Computed values

splitting of SiH₃OC(CH₃)(CHC(CH₃)(O))* on Ir(211) into co-product adsorbates acetylacetonate (acac*) and SiH₃* (acac: acetylacetonate) was studied in harmonic transition-state theory on optB88-vdW//rev-vdW-DF2 (remark: the same calculation in rev-vdW-DF2 missed its lab check on barriers; a lower, chelated state may have been missed; the path may rise further; the barrier may be far too high, as the path may not begin at the reactant's lowest pose; it probably has a faster way to split; only an estimate, as no saddle converged; a reactant or product has no intact minimum; further bonds break past the saddle), where its log10 of the forward rate constant in s⁻¹ (200 °C) equals 9.5, its log10 of the forward rate constant in s⁻¹ (300 °C) equals 10.1 and its log10 of the forward rate constant in s⁻¹ (400 °C) equals 10.5.